Simulation summary

| Compound | Space group | Theory | Remark | Result |
|---|---|---|---|---|
| Ni3RhPd | P-1 | r²SCAN | - | elastic tensor component C$_{24}$ -22.6 GPa; elastic tensor component C$_{25}$ -21.3 GPa; elastic tensor component C$_{26}$ -11.0 GPa; elastic tensor component C$_{34}$ 10.4 GPa; elastic tensor component C$_{35}$ 16.2 GPa; elastic tensor component C$_{36}$ -17.6 GPa |
| mercuric selenide (HgSe) | Pm$\bar{3}$n | r2SCAN+rVV10 | elastically unstable | elastic tensor component C$_{11}$ 53.4 GPa; elastic tensor component C$_{12}$ 28.3 GPa; elastic tensor component C$_{44}$ -1.9 GPa |
| Co$_{2}$PdSe$_{6}$ | C2/m | r2SCAN+rVV10 | elastically unstable | elastic tensor component C$_{46}$ 9.1 GPa |
| Hf$_{4}$Rh$_{5}$Pt | C2/m | r²SCAN | - | elastic tensor component C$_{11}$ 303 GPa; elastic tensor component C$_{12}$ 158 GPa; elastic tensor component C$_{13}$ 146 GPa; elastic tensor component C$_{22}$ 291 GPa; elastic tensor component C$_{23}$ 177 GPa; elastic tensor component C$_{33}$ 313 GPa |
| MgPt$_{2}$In$_{4}$ | R$\bar{3}$m | r²SCAN | - | elastic tensor component C$_{11}$ 104 GPa; elastic tensor component C$_{12}$ 57.4 GPa; elastic tensor component C$_{13}$ 48.8 GPa; elastic tensor component C$_{33}$ 118 GPa; elastic tensor component C$_{44}$ 21.3 GPa; elastic tensor component C$_{14}$ -6.6 GPa |
| Ta3Nb3Ir2 | R32 | r²SCAN | - | elastic tensor component C$_{11}$ 402 GPa; elastic tensor component C$_{12}$ 154 GPa; elastic tensor component C$_{13}$ 183 GPa; elastic tensor component C$_{33}$ 374 GPa; elastic tensor component C$_{44}$ 152 GPa; elastic tensor component C$_{14}$ 40.1 GPa |
| PdTi4Se8 | R-3m | r²SCAN | - | elastic tensor component C$_{11}$ 117 GPa; elastic tensor component C$_{12}$ 33.3 GPa; elastic tensor component C$_{13}$ 27.0 GPa; elastic tensor component C$_{33}$ 58.3 GPa; elastic tensor component C$_{44}$ 0.6 GPa; elastic tensor component C$_{14}$ 0.0 GPa |
| AuSn$_{4}$SeS$_{2}$ | P2/m | r²SCAN | - | elastic tensor component C$_{11}$ 94.7 GPa; elastic tensor component C$_{12}$ 36.7 GPa; elastic tensor component C$_{13}$ 57.9 GPa; elastic tensor component C$_{22}$ 82.1 GPa; elastic tensor component C$_{23}$ 43.6 GPa; elastic tensor component C$_{33}$ 82.3 GPa |
| V$_{2}$MnIr$_{3}$ | Cmmm | r²SCAN | - | elastic tensor component C$_{11}$ 349 GPa; elastic tensor component C$_{12}$ 182 GPa; elastic tensor component C$_{13}$ 206 GPa; elastic tensor component C$_{22}$ 364 GPa; elastic tensor component C$_{23}$ 195 GPa; elastic tensor component C$_{33}$ 398 GPa |
| C$_{12}$H$_{9}$I$_{2}$N$_{3}$Pb | Cc | r2SCAN+rVV10 | - | elastic tensor component C$_{46}$ 1.1 GPa |
| Sr$_{2}$CuZn$_{2}$ | C2/m | r²SCAN | - | elastic tensor component C$_{11}$ 46.7 GPa; elastic tensor component C$_{12}$ 25.8 GPa; elastic tensor component C$_{13}$ 24.4 GPa; elastic tensor component C$_{22}$ 54.3 GPa; elastic tensor component C$_{23}$ 29.0 GPa; elastic tensor component C$_{33}$ 52.9 GPa |
| Hf3Fe2Ir | P4/mmm | r²SCAN | - | elastic tensor component C$_{11}$ 272 GPa; elastic tensor component C$_{12}$ 128 GPa; elastic tensor component C$_{13}$ 121 GPa; elastic tensor component C$_{33}$ 290 GPa; elastic tensor component C$_{44}$ 71.5 GPa; elastic tensor component C$_{66}$ 78.3 GPa |